Calculated properties

MoReS₃Te (space group P3m1, No. 156) was studied in rVV10, where its density of states within about 0.2 eV of the Fermi level equals 0.411 states/eV per atom, its shear modulus (Hill average) equals 30.00 GPa, its Young's modulus (Hill average) equals 75.70 GPa, its elastic constant C11 equals 165.1 GPa, its elastic constant C12 equals 34.33 GPa and its elastic constant C13 equals 20.70 GPa.
CaAgMgSi₂ (space group I4̄m2, No. 119) (on the lattice of CaAgZnSi2) was studied in rev-vdW-DF2, where its density of states within about 0.2 eV of the Fermi level equals 0.196 states/eV per atom.
Within r2SCAN meta-GGA, SrAlPd₂Ga (space group I4̄m2, No. 119) is found to have a density of states within about 0.2 eV of the Fermi level of 0.470 states/eV per atom, a Drude plasma energy (mean over directions) of 6.006 eV, a Drude plasma energy (in the basal plane) of 6.818 eV, a resistivity times mean free path, ρλ (mean over directions) of 11.02 10⁻¹⁶ Ω m² and a resistivity times mean free path, ρλ (in the basal plane) of 8.568 10⁻¹⁶ Ω m².
Within mBEEF, MgZrCuAg (space group F4̄3m, No. 216) (on the lattice of MgZrAuAg) is found to have a density of states within about 0.2 eV of the Fermi level of 0.506 states/eV per atom and a mean Fermi velocity of 4.832 10⁵ m/s.
Within DFT (PBEsol), Mo2MnVPt4 (space group Cmmm) (on the lattice of Ta2MnVPt4) is found to have a density of states within about 0.2 eV of the Fermi level of 0.828 states/eV per atom, a spin polarisation near the Fermi level of 8.51 % and a largest spin moment on one atom of 3.045 μB.
BaPtZnGe₂ (space group I4̄m2, No. 119) was studied in DFT (PBEsol), where its density of states within about 0.2 eV of the Fermi level equals 0.420 states/eV per atom.
Within MS-B86bl, Ca₂Rh₃Zn (space group R3̄m, No. 166) is found to have a density of states within about 0.2 eV of the Fermi level of 0.878 states/eV per atom.
Within r2SCAN meta-GGA, W2Nb (space group Cmcm) (-2.4% biaxial strain in the (100) plane) is found to have a density of states within about 0.2 eV of the Fermi level of 0.403 states/eV per atom, an energy relative to the unstrained cell of 31.31 meV/atom and a mean in-plane stress, positive in tension of -12.80 GPa.
Within HSE06 hybrid DFT, Mg₂Ni₄AsP₃ (space group Amm2, No. 38) (+5.4% shear strain between [100] and [001]) is found to have a density of states within about 0.2 eV of the Fermi level of 0.293 states/eV per atom, an energy relative to the unstrained cell of 3.221 meV/atom and a shear stress of 1.457 GPa.
InTiZnGa (space group Pmmm, No. 47) was studied in AM05, where its density of states within about 0.2 eV of the Fermi level equals 0.312 states/eV per atom and its mean Fermi velocity equals 6.367 10⁵ m/s.
Within HSE06 hybrid DFT, TiAuAl (space group P6̄2m, No. 189) (on the lattice of TiIrAl) is found to have a density of states within about 0.2 eV of the Fermi level of 0.406 states/eV per atom.
Within DFT-LDA, ScGeSe₃ (space group Cmc2₁, No. 36) (+0.5% biaxial strain in the (010) plane) is found to have a density of states within about 0.2 eV of the Fermi level of 0.285 states/eV per atom.